1. NbNi4P2 (P42/mnm): GGA-PBEsol (remark: without LO-TO splitting) highest phonon wavenumber at q = 0 (without LO–TO splitting) 436 cm^-1
2. tantalum(0001) surface (P63/mmc), slab thickness = 13.7 Å: HSE calculated bandgap 0.0 eV; vs experiment: bulk Ta (phase not stated): band gap 0 eV (a metal, no gap)